Computed values

Ru2Ir3Co (Amm2, orthorhombic) (+2% uniaxial deformation along [100], cell otherwise fixed) was studied in GGA-PBEsol, where its net magnetic moment equals 0.16 μB/atom.
Sc2InS (R-3m) was studied in MACE-MPA-0 (machine-learned potential), where its volume equals 21.1 Å³/atom.